Calculated properties

When Sb2S3 (C2/m) (+1.5% biaxial strain in the (001) plane) is calculated with MACE-MPA-0+D3(BJ) (machine-learned potential), the strain energy per atom is 1.737 meV atom⁻¹ and the average in-plane stress (tensile positive) is 0.743 GPa.

We ran PBE+U on Ba$_4$Ni$_2$In$_2$O$_9$ (Fmmm) and found that its maximum site-projected spin moment is 1.600 μB.

We ran r2SCAN+SOC on NbSi$_5$C$_6$ (P3m1) and found that its mean atomic volume is 11.0 Å3/atom.

We ran DFT (PBEsol) on Pb$_3$ZrTi$_2$O$_9$ (P4/mmm) and found that its formation enthalpy is -2.38 eV atom⁻¹.